Computed values

With r²SCAN+rVV10, we obtain for EtSH adsorbed on hydroxylated monoclinic ZrO2(-111), with 2.3 terminal OH, 2.3 bridging OH and 2.3 H2O per nm² (molecular adsorbate, areal density 0.75 nm⁻²) (remark: not checked against measurements) an adsorption energy (negative if bound) of -0.97 eV.